{"formula": "WMoMn2P4", "sg": "P-6m2", "xc": "r2SCAN meta-GGA", "spectral reflectance R(λ) at 450 nm [%]": 48, "spectral reflectance R(λ) at 550 nm [%]": 49, "spectral reflectance R(λ) at 633 nm [%]": 49, "spectral reflectance R(λ) at 650 nm [%]": 49}